First-principles data

scalar-relativistic ωB97M-V predicts that the H–Ag pair (neutral atoms, isolated) (lowest-energy state found, with respect to the isolated atoms) (remark: not checked against measurements) has an E_int at R = 0.25 Å of 616.0 eV, an E_int at R = 0.3 Å of 420.4 eV, an E_int at R = 0.35 Å of 292.7 eV, an E_int at R = 0.4 Å of 206.2 eV, an E_int at R = 0.45 Å of 146.8 eV and an E_int at R = 0.5 Å of 105.6 eV.